{"formula": "a-In–Ga–Zn–O with cation ratio In:Ga:Zn = 10:1:1", "case": "13 O atoms (those within 4 Å of the defect) at an O vacancy holding one H (charge +1; as H on metal; the missing O was bonded to 3 In; nearest metals In at 1.9 Å, In at 2.2 Å, In at 2.8 Å, In at 3.3 Å and In at 3.6 Å)", "xc": "r2SCAN", "remark": "not checked against measurements; a learned potential made the glass; without the cell's charged background, about 0.2 eV higher per unit of positive charge", "initial-state ⟨E_B(defect) − E_B(no defect)⟩ for the O 1s level of the same atoms [eV]": 0.17}
{"formula": "the gas-phase oxidative addition Co(CH2CHCH2)(CO)2 + SiH2Cl2 → Co(CH2CHCH2)(SiH2Cl)Cl(CO)2", "xc": "transition-state theory with Eckart tunneling on PW6B95-D3(BJ)//ωB97X-D3(BJ)", "remark": "the same calculation in ωB97M-V missed its lab check on rates; may be far slower at low pressure", "log10 rate constant (cm3 molecule-1 s-1, 100 °C, high-P limit)": -23.7, "log10 rate constant (cm3 molecule-1 s-1, 200 °C, high-P limit)": -22.0, "log10 rate constant (cm3 molecule-1 s-1, 300 °C, high-P limit)": -20.9, "log10 rate constant (cm3 molecule-1 s-1, 400 °C, high-P limit)": -20.1}
{"formula": "hydroxylated α-cristobalite SiO2(101) with 4.9 single silanols per nm²", "case": "etch step (*O)SiF3 + H2O(g) → *OH + SiF3(OH)(g) (H2O breaking the last Si-O back bond; once the site has reacted with 2 HF), 1.63 nm² slab cell", "xc": "r2SCAN+rVV10", "Bader charge of the reacting Si at the TS [e]": 3.38, "Bader charge of the reacting H at the TS [e]": 0.66}
{"formula": "gas-phase reaction BH2(OiPr) → BH3 + Me2CO", "xc": "r2SCAN-D4//PBE0-D3(BJ)", "remark": "not checked against measurements; the saddle lies below the separated products", "enthalpy of activation at 298 K (one step) [kJ/mol]": 172.5}